## ice XI (H2O)
r2SCAN+rVV10 shifted to the HSE06 gap results
refractive index at long wavelengths: 1.34
electronic permittivity: 1.79
refractive index at 589 nm: 1.34
birefringence at long wavelengths: 0.002
birefringence at 589 nm: 0.002
Abbe number: 83
measured: H2O (ice, P63/mmc): electronic permittivity = 1.72 (optical value), size of the birefringence = 0.0014 (at 486 nm, 270 K); H2O (ice, hexagonal, P63/mmc): refractive index = 1.309 (at 589 nm)